With DFT-PBEsol, we obtain for an unsupported nanowire of diameter 0.73 nm with its axis along [100], made of Co (cobalt) (Fm3̄m) (14-atom repeat unit, axial transport at 300 K) (remark: not checked against measurements) a ballistic conductance Gb of 5.59 G₀, an area-normalized ballistic conductance of 1.03 ×10¹⁵ S/m², a ballistic G/A as a fraction of the bulk value of 0.593, a conductivity ratio σ/σ_bulk assuming equal, constant relaxation times of 0.765 and a majority-spin fraction of the ballistic conductance of 53 %. With PBEsol on rescaled r2SCAN geometries, we obtain for an unsupported nanowire of diameter 1.52 nm with its axis along [110], made of RhAl (rhodium aluminide) (Pm3̄m) (58 atoms/cell, cell formula Al₂₉Rh₂₉, 300 K, I ∥ wire axis) (remark: not checked against measurements; its moments gain little, and may vanish with more k-points; the k-mesh may miscount a channel) a ballistic conductance Gb of 8.05 G₀, an area-normalized ballistic conductance of 0.344 ×10¹⁵ S/m², a ballistic G/A as a fraction of the bulk value of 0.814, a conductivity ratio σ/σ_bulk assuming equal, constant relaxation times of 0.383 and a majority-spin fraction of the ballistic conductance of 52 %. With PBEsol + non-self-consistent spin-orbit coupling on rescaled r2SCAN geometries, we obtain for an unsupported nanowire of diameter 1.33 nm with its axis along [110], made of Ta (tantalum metal) (Im3̄m) (36-atom repeat unit, axial transport at 300 K) (remark: not checked against measurements; functionals differ widely on its moments; the k-mesh may miscount a channel) a ballistic electrical conductance for a chemical potential shift of -0.2 eV of 7.89 G₀, a ballistic electrical conductance for a chemical potential shift of -0.1 eV of 6.97 G₀, a ballistic electrical conductance for a chemical potential shift of +0.1 eV of 7.93 G₀ and a ballistic electrical conductance for a chemical potential shift of +0.2 eV of 7.03 G₀. With PBEsol on rescaled r2SCAN geometries, we obtain for an unsupported nanowire of diameter 1.06 nm with its axis along [100], made of RhSi (rhodium silicide) (P2₁3) (32 atoms/cell, cell formula Rh₁₆Si₁₆, 300 K, I ∥ wire axis) (remark: not checked against measurements) a ballistic conductance Gb of 2.88 G₀, an area-normalized ballistic conductance of 0.256 ×10¹⁵ S/m², a ballistic G/A as a fraction of the bulk value of 2.60 and a conductivity ratio σ/σ_bulk assuming equal, constant relaxation times of 1.94.